Calculated properties

1. the reaction CH3CH(CH3)OH* → CH3C(CH3)OH* + H* on Cu(111): rev-vdW-DF2 (remark: not checked against measurements) reaction energy relative to isolated adsorbed species, without coadsorbate interactions 0.96 eV
2. SrTiO3–CaTiO3 perovskite superlattice with (001) orientation, alternating layers 1 and 1 cation planes thick, mechanically free: r2SCAN+rVV10 (remark: not checked against measurements) total energy relative to the perovskite end members (0.5 SrTiO3 + 0.5 CaTiO3) 70.4 meV per formula unit
3. PdSi (space group Pnma), Cl on Si's site: r2SCAN (remark: not checked against measurements) ΔE_f relative to the most stable Cl site (Pd-rich limit set by E_f = 0 for a native defect) 0.00 eV, ΔE_f relative to the most stable Cl site (Si-rich limit set by E_f = 0 for a native defect) 0.20 eV, relative formation energy of Cl (most stable site = 0) at chemical potentials midway between the two limits 0.00 eV
4. aqueous complex formation ([Hg(H2O)6]^2+ + C2H7NO = [Hg(C2H7NO)(H2O)3]^2+ + 3 H2O), ligand, in any protonation state: ethanolamine: DLPNO-CCSD(T)/CBS//B3LYP-D4 plus ωB97M-V/SMD solvation with no outer waters (remark: the same calculation in ωB97M-V/SMD missed its lab check; the method's mean absolute error on like measurements is 9.5 log units) log10 of the stability constant at 25 °C 13.5
5. rutile (titanium dioxide), hydrogen–hydrogen complex (H_i–H_i), charge state +2: r2SCAN Bader atomic charge at a single O site (distance to defect centre: 2.6 Å) -1.17 e, Bader atomic charge at a single Ti site (distance to defect centre: 2.7 Å) 2.34 e, Bader atomic charge at a single O site (distance to defect centre: 2.8 Å) -1.17 e, Bader atomic charge at a single O site (distance to defect centre: 3.1 Å) -1.18 e, Bader atomic charge at a single O site (distance to defect centre: 3.3 Å) -1.17 e, Bader atomic charge at a single O site (distance to defect centre: 3.4 Å) -1.17 e
6. an O vacancy near the interface of Al2O3 on GaN(0001), 2.7 Å into the amorphous Al2O3 from interface 1, the Ga face, (0001), of GaN against Al2O3, at a site bonded to 3 Al: HISS (remark: one site in one model; includes a wider rearrangement of the stack; a nearby site is lower; a lower state of another sort isn't counted; the carrier is trapped on other atoms nearby; not converged with the cell's size; a lower structure may be missing; the same calculation in HSE06 missed its lab check) effective correlation energy U_eff at charge state +1 -1.28 eV
7. NbOsTe4 (space group No. 31), relaxed using the r2SCAN functional, a the shortest axis and c the longest: LAK (remark: without dispersion, so weakly bound layers or chains may lie too far apart) ballistic-limit conductance per cross-sectional area, current crossing the (001) plane 0.0555 ×10¹⁵ S/m², ballistic-limit conductance per cross-sectional area, current crossing the (100) plane 0.206 ×10¹⁵ S/m², ballistic-limit conductance per cross-sectional area, current crossing the (010) plane 0.0903 ×10¹⁵ S/m², ballistic-limit conductance per cross-sectional area, current crossing the (110) plane 0.198 ×10¹⁵ S/m², ballistic-limit conductance per cross-sectional area, current crossing the (101) plane 0.199 ×10¹⁵ S/m², ballistic-limit conductance per cross-sectional area, current crossing the (011) plane 0.0819 ×10¹⁵ S/m²
8. one Nb atom filling a single Al vacancy 2.2 Å beneath the Al/Ir-terminated (110) facet of IrAl: rev-vdW-DF2 (remark: this method missed its lab check on pure metals) substitution energy of Nb for Al relative to bulk Nb and bulk Al 0.95 eV, segregation energy relative to the equivalent site 4.4 Å below the surface (negative if this site is favored) -0.65 eV
9. gaseous PO⁺, singlet, cation of: phosphorus monoxide: ωB97X-D3(BJ) ZPE correction 0.094 eV, harmonic frequency ω_e 1510 1/cm
10. N_O in amorphous In-Ga-Zn-O (In:Ga:Zn = 3:1:2), O site, d(O–Zn) = 1.93, 1.94 Å and d(O–In) = 2.05 Å in the pristine structure, E_F = E_CBM, chemical potentials from ½N2 and ½O2: HISS (remark: a learned potential made the glass; not checked against measurements, and a related check on crystals missed; one site in one model) formation energy in charge state +1 6.15 eV, formation energy in charge state -1 4.26 eV
11. a Si dangling bond (backed by two Si and one O) near the interface of SiO2 on Si0.75Ge0.25(001) strained to Si, 0.8 Å into the Si0.75Ge0.25 from interface 2: HISS (remark: one site in one model; one charge is only metastable; the same calculation in HSE06 failed its lab check on Si and SiC) E(0/-1) − E_V, with E_V of Si0.75Ge0.25 1.46 eV
12. zinc-blende SiGe (space group F-43m), Cu on Si's site, an ordered alloy, charge 0, spin 1/2, about Cs symmetry, nucleus: Si with 4 Ge at 2.40 to 2.41 Å, 2.4 Å from the atom with the most spin: DD-PBE0 on HSE06 geometries (remark: not the lowest state that a search found; not HSE06's ground state; probably depends on the cell's size; a mean over unlike nuclei or directions; sensitive to the k-mesh) spin density integrated over the atom's Voronoi cell 0.034 electrons
13. calcium fluoride (CaF2) (space group No. 225), silicon in an interstitial position (Si_i): r2SCAN (remark: this charge state isn't settled) d_min(Si–F), q = +4 1.67 angstrom, d_min(Si–F), q = +2 1.82 angstrom, d_min(Si–F), q = +1 1.92 angstrom, d_min(Si–F), q = 0 2.07 angstrom, d_min(Si–F), q = -1 1.85 angstrom, d_min(Si–F), q = -2 1.96 angstrom
14. amorphous InGaZnO4 quenched at 3 K/ps, Zn atom (bonded to 5 O at 1.93 to 2.22 Å), defect-free, melt-quenched sample 3: HSE06 on r2SCAN geometries (remark: such values missed their lab check; a learned potential made the glass) ⁶⁷Zn NMR quadrupolar coupling parameter C_Q -26.8 MHz
15. initially bare monoclinic ZrO2(-111), after adsorbing 1.5 HCl per nm², reaction HCl(g) → HCl(surface, split or whole), 1.33 nm² cell: RPBE//r2SCAN+rVV10 (remark: not checked against measurements) integral reaction energy at this coverage, averaged from zero coverage -1.16 eV, average reaction energy from 0.8 per nm² to this coverage -1.15 eV
16. aqueous [Ta(C7H5O2)(OH)4(H2O)], octahedral, singlet, ligand bound by 1 carboxyl O; ligand, in any protonation state: benzoate: ωB97M-V/SMD//B3LYP-D4 with 12 explicit outer waters intrinsic atomic orbital charge summed over the explicit outer waters 0.13 e
17. a free-standing (100) film of 2 cation layers cut from antipolar orthorhombic (Pbca) Hf0.5Zr0.5O2, indexed on a 10.0 × 5.2 × 5.1 Å cell, Hf and Zr in alternate planes, bare: HSE06 on r2SCAN+rVV10 geometries (remark: not checked against measurements) E_surf (mean of both faces) 1.67 J/m^2, excess energy over the monoclinic bulk crystal (space group P21/c) 1440.6 meV per cation, parent bulk phase energy with the monoclinic (P21/c) bulk set to zero 55.4 meV per cation, magnitude of the vacuum-level step across the film 0.00 eV
18. YHg3 (space group P63/mmc), r2SCAN structure: HSE06 average carrier speed at the Fermi level 8.56 ×10⁵ m/s
19. amorphous hydrogenated silicon carbonitride (a-SiCN:H) containing 21 at.% hydrogen (Si46N32C26H28 model), reaction Si-C + H2O → Si-OH + H-C of one molecule with one Si-C bond, for one 1.91 Å Si–C bond selected for low product energy, attacked Si coordinated by 2 N and 2 C, leaving C by 1 H and 3 Si, at 84°, 114° and 122° to the breaking bond: rev-vdW-DF2 on r2SCAN+rVV10 geometries (remark: the same calculation in r2SCAN+rVV10 missed its lab check on reaction energies; the glass is a bond-switching model; this glass's gap and easiest reactions may be those of defects) energy change on reaction, starting from the free gas and the gas-free glass (negative when favoured) -1.62 eV
20. gas-phase ion-pair formation e⁻ + Si(NMe2)2(OH) → Si(NMe2)(OH)⁺ + NMe2⁻ + e⁻: ωB97M-V//ωB97X-D3(BJ) (remark: not checked against measurements) thermodynamic threshold (T = 0 K) 9.56 eV
21. hafnium oxide (HfO2) (space group No. 29), potassium replacing hafnium (KHf): DD-RSH-CAM maximum stable charge state 3 e, q_min (lowest stable charge state) -3 e
22. tantalum (Ta) (space group No. 229), large monolayer island on the (110) surface, no reconstruction, equilibrium shape at 0 K from the energies of steps running along [1-10], [1-11] and [001]: RPBE on rescaled PBEsol geometries (remark: the same calculation in r2SCAN+rVV10 missed its lab check) island shape anisotropy (largest width over smallest width) 1.51, total length of steps along [1-10], normalized to the island perimeter 14 %, total length of steps along [1-11], normalized to the island perimeter 40 %, total length of steps along [001], normalized to the island perimeter 46 %
23. a-InGaZnO (In:Ga:Zn = 5:1:3), Ga atom (bonded to 4 O at 1.85 to 1.91 Å), defect-free, melt-quenched sample 2: r2SCAN (remark: such values missed their lab check; a learned potential made the glass) ⁷¹Ga C_Q -12.0 MHz, η_Q 0.47
24. WC (space group P-6m2), Mg migration by the vacancy mechanism, on W's site, paired with a vacancy of W, rich limits set by the pure elements or spontaneous vacancies, ignoring other compounds: optB86b-vdW on r2SCAN geometries (remark: the same calculation in r2SCAN missed its lab check; may not be converged with the cell's size; diffusion in real samples may be far faster) E_a for diffusion, equilibrium c_v, W-rich 9.25 eV, E_a for diffusion, equilibrium c_v, C-rich 8.76 eV